DFT (LDA) run on trigonal Sn2Al3ZnCa3 (P31m) finished: average DOS within approximately ±0.4 eV of the Fermi level = 0.356 states/eV per atom
SCAN+rVV10 run on CoPdO3 (R-3), neutral O vacancy, 40-atom cell finished: average DOS within approximately ±0.4 eV of the Fermi level = 0.622 states/eV per atom
BLYP run on Sc2NbB6 (P6/mmm) finished: average DOS within approximately ±0.4 eV of the Fermi level = 0.193 states/eV per atom
DFT-PBEsol run on Ta2WMo2Si3 (C2/c), Hf substituting for Ta, 1 in 8 finished: energy of substitution = -0.2 eV
DFT-PBEsol run on monoclinic Ba2P7I (P21/m), Vac(Ba)^× center (next to 1 I and 10 P), 40-atom supercell (remark: doubtful) finished: total spin magnetic moment of the cell = 0.492 Bohr magnetons, largest local magnetic moment (spin contribution) = 0.070 Bohr magnetons
HISS run on monoclinic TiGeN2O (Cc) finished: calculated direct gap E_g,dir = 4.671 eV
optB88-vdW run on orthorhombic Ti2OF5 (Imm2), N(O) center, sublattice concentration 1/4 finished: average DOS within approximately ±0.4 eV of the Fermi level = 0.373 states/eV per atom, spin polarisation of the electronic states near the Fermi level = 55.75 %, total spin magnetic moment of the cell = 2.98 Bohr magnetons, largest local magnetic moment (spin contribution) = 0.439 Bohr magnetons
DFT-HSE06 run on monoclinic Al4Cu2Ti3(001) slab (C2/m), film thickness 13.5 Å (remark: doubtful: it includes the strain energy of another functional's geometry) finished: specific surface energy = 1.8 J/m^2